Calculated properties

crystal & symmetry & case & functional & result \\
\hline
monoclinic La2Ir5PtCd & #8 & under an applied pressure of 20 GPa & r2SCAN meta-GGA & DOS near EF (about ±0.2 eV) 0.812 states/eV per atom \\
trigonal Hf2SnS4Te2 & #156 & (0001)-plane biaxial strain: -0.8% & r2SCAN+D3(BJ) & DOS near EF (about ±0.2 eV) 0.202 states/eV per atom; elastic strain energy 1.482 meV/atom; mean in-plane normal stress in the tension-positive convention -1.154 GPa \\